First-principles data

r2SCAN+SOC run on Pt2Re (Cmcm, no. 63) finished: density of electronic states g(E) within roughly 0.2 eV on either side of the Fermi level = 0.655 states/eV per atom